Calculated properties

With r2SCAN meta-GGA, we obtain for MgSc4Al6O16 [C2/m, #12] an optical dielectric constant calculated with r2SCAN of 3.31.
With r2SCAN meta-GGA, we obtain for Rb2PbBr4 [Pbca, #61] an optical dielectric constant calculated with r2SCAN of 3.27.
Calculations on rhombohedral thulium carbodiimide with r2SCAN meta-GGA yield an optical dielectric constant calculated with r2SCAN of 3.50.
Calculations on InNbMoO7 [P2_1/m, #11] with r2SCAN meta-GGA yield an optical dielectric constant calculated with r2SCAN of 4.72.
With r2SCAN meta-GGA, we obtain for ordered CaMg0.5Cd0.5S2 [P4/mmm, #123] an optical dielectric constant calculated with r2SCAN of 5.70.
With r2SCAN meta-GGA, we obtain for Cs2BeSiTe4 [C2, #5] an optical dielectric constant calculated with r2SCAN of 4.54.
With r2SCAN meta-GGA, we obtain for Ba7Cl2F12 [P-6, #174] an optical dielectric constant calculated with r2SCAN of 2.57.
With r2SCAN meta-GGA, we obtain for TlNbO3 (thallium niobate) [P2_1/c, #14] an optical dielectric constant calculated with r2SCAN of 6.06.